Au2 Be1 (space group I4/mmm, tetragonal); LAK (remark: doubtful: it relaxed to a cell whose proportions differ from the given one's by over 8%); mean atomic volume 15.4 Å3/atom
Ge1 Hf1 Mn1 (space group P6̄2m, hexagonal), +1.5% uniaxial strain along [0001]; r2SCAN meta-GGA; net magnetization 0.89 μB per atom
Hf1 O6 Pb2 Ti1 (space group I4/m, tetragonal), +3% uniaxial strain along [100], other dimensions held; DFT (PBE); mean nearest-neighbour distance 2.145 Å; shortest Pb–X distance (X in the first shell) 2.667 Å; distance from lead to the furthest atom in its first coordination sphere 3.125 Å
Ge1 Mg2 N4 Sn1 (space group Pc, monoclinic); HSE06@PBE; calculated band gap Eg 3.00 eV
Cu1 Ge4 Se3 Te2 (space group R3m, rhombohedral); PET-OMAD-S (machine-learned potential); enthalpy of formation -0.14 eV/atom
SnSi3Ge4 (space group Amm2), -3% biaxial strain in the (010) plane; DFT (PBE); E_strain 19.49 meV/atom; mean in-plane stress σ∥ (positive = tensile) -4.535 GPa
Ruddlesden–Popper Sr₃Ru₂O₇ (space group I4/mmm, tetragonal); WC; DOS within ~0.4 eV of EF 0.429 states/eV per atom; spin polarization ratio near the Fermi energy -21.57 %; largest local magnetic moment (spin contribution) 1.183 Bohr magnetons
Hf1 Mo2 N3 (space group P6₃/mmc, hexagonal), +3% biaxial strain in the (11-20) plane, other dimensions held; DFT (PBE); DOS within ~0.4 eV of EF 0.374 states/eV per atom
C1 Hf4 N3 (space group R3̄m, rhombohedral); DFT (PBEsol); DOS within ~0.2 eV of EF 0.273 states/eV per atom
Al2 S1 Se1, freestanding sheet, -2% biaxial strain in its plane; MACE-MPA-0 (machine-learned potential) (remark: without LO-TO splitting); top zone-centre optical mode 433 cm^-1
HfTiMoS6, sheet, on the lattice of HfSnMoS6; DFT (PBEsol); calculated band gap Eg 0.00 eV
In1 N2 Sc1 (space group R3̄m, rhombohedral), +2% biaxial strain in the (0001) plane; r2SCANh; calculated band gap Eg 2.86 eV
As3 Ga4 Sb1 (space group P4̄3m, cubic); DFT (PBEsol); longitudinal wave velocity of the polycrystalline aggregate 4.591 km s⁻¹; speed of sound (shear waves, polycrystal) 2.655 km s⁻¹; θD from the mean sound velocity 303.6 K
SnGe7 (space group P-43m); DFT-LDA; B0 67 GPa
Cd4 S2 Se1 Te1 (space group P3m1, trigonal); PBE+D3 (remark: doubtful: it includes the strain energy of another functional's geometry); enthalpy of formation -0.58 eV/atom
Y2GaAlP4 (space group Cm); HSE06@PBE; calculated band gap Eg 1.58 eV